With HSE06-D3(BJ)//r2SCAN+rVV10, we obtain for the reaction Si-H* + Zr(NEtMe)4 → Si-Zr(NEtMe)3* + HNEtMe (ligand exchange on a hydrogen-ended surface) on Si(100)-(2×1), with one H on each dimer atom (1.18 nm² cell) (remark: not checked against measurements) a reactant Ead (negative for exothermic adsorption) of -0.96 eV, an E_rxn (non-interacting reactants to non-interacting products) of -0.56 eV, a reaction energy from separated reactants to separated products at the most favorable site found of -0.66 eV, a ΔE_rxn from separated reactants to products still adsorbed on the surface of -0.88 eV and a ΔE for desorption of the volatile product of 0.32 eV.
Calculations on the etch step (*Ge)3Ge(OCH3) + H2O(g) → (*Ge)2Ge(OCH3)(OH) + *GeH (H2O breaking the Ge-Ge back bond) on Ge(111), with one H on each top Ge atom (1.25 nm² cell) with RPBE//r2SCAN+rVV10 (remark: not checked against measurements) yield an initial-state adsorption energy Ead (negative for binding) of -0.07 eV and a ΔE (separated reactants → product) of 1.29 eV.
Calculations on the reaction O-Sb(OEt)2* + H2O → O-Sb(OH)(OEt)* + EtOH (co-reactant's ligand exchange; following O-H* + Sb(OEt)3 → O-Sb(OEt)2* + EtOH; the grafted Sb is bonded to one O of the surface) on α-cristobalite SiO2(101) with 4.9 single silanols per nm² (1.63 nm² cell) with HSE06-D3(BJ)//r2SCAN+rVV10 (remark: not checked against measurements) yield a pre-reaction adsorption energy, negative when bound of -0.77 eV, a reaction energy with both reactants and products at infinite separation of 0.27 eV, a reaction energy at the most stable site found, from separated reactants to separated products of 0.12 eV, a reaction energy to the adsorbed product state, referenced to the separated reactants, before desorption of 0.20 eV and an energy cost of desorbing the gaseous product from the surface of 0.07 eV.